calcite-type vanadium borate, start: r²SCAN; DFT (r²SCAN); band gap of the r2SCAN run from which G0W0 starts 0.40 eV
NiGe(BO3)2 in R-3, start: r²SCAN; DFT (r²SCAN); band gap of the r2SCAN run from which G0W0 starts 3.23 eV
PbVO3 in P4mm, start: r²SCAN; DFT (r²SCAN); band gap of the r2SCAN run from which G0W0 starts 1.17 eV